First-principles data

[HSE06] elemental bismuth-I: lowest optical phonon at the zone centre (negative if imaginary) = 92.42 cm⁻¹
[rVV10] Al2Te2BrI in Cm: lowest optical phonon at the zone centre (negative if imaginary) = 33.79 cm⁻¹
[PBEsol] CaLi2Zn2 in I4/mmm, using the CaCu2Zn2 cell parameters: lowest optical phonon at the zone centre (negative if imaginary) = 70.49 cm⁻¹
[BLYP+D3] hexagonal mercury monoxide, (11-20) in-plane biaxial strain of +3%: lowest optical phonon at the zone centre (negative if imaginary) = 44.12 cm⁻¹
[PBEsol] CoNiAg4 in P4/mmm: lowest optical phonon at the zone centre (negative if imaginary) = 63.74 cm⁻¹
[PBEsol] TiVGaAl in Pmmm: lowest optical phonon at the zone centre (negative if imaginary) = 185.4 cm⁻¹
[MACE-MPA-0 (machine-learned potential)] Mg2Y3Sc in P4/mmm: lowest optical phonon at the zone centre (negative if imaginary) = 69.04 cm⁻¹
[EAM (force field)] AgAl3 in Pmmm: lowest optical phonon at the zone centre (negative if imaginary) = 90.66 cm⁻¹
[CHGNet 0.3.0 (machine-learned potential)] T′-lanthanum copper oxide in I4/mmm, (100) in-plane biaxial strain of -1.5%: lowest optical phonon at the zone centre (negative if imaginary) = 97.18 cm⁻¹
[optB88-vdW] germanium disulphide (GeS2) in P3121, (0001) in-plane biaxial strain of -1.5%: lowest optical phonon at the zone centre (negative if imaginary) = 65.83 cm⁻¹
[HSE06] ordered Ti2In0.5Ga0.5 in C2/m: lowest optical phonon at the zone centre (negative if imaginary) = 89.07 cm⁻¹
[PBEsol] Mg5CdS2Se4 in P1: lowest optical phonon at the zone centre (negative if imaginary) = 49.00 cm⁻¹
[SevenNet-l3i5 (machine-learned potential)] BaPbCdO2Cl2 in Cm: lowest optical phonon at the zone centre (negative if imaginary) = 47.26 cm⁻¹
[r²SCAN] In2Al5As4Bi3 in R3m, using the In2Al5As4Sb3 cell parameters: lowest optical phonon at the zone centre (negative if imaginary) = 13.91 cm⁻¹
[MACE-MPA-0 (machine-learned potential)] TiNbAu in P4/nmm, +1.6% strain applied along the [100] axis: lowest optical phonon at the zone centre (negative if imaginary) = 76.11 cm⁻¹
[PET-OMat-S (machine-learned potential)] TaNb3CN3 in P4mm: lowest optical phonon at the zone centre (negative if imaginary) = 78.36 cm⁻¹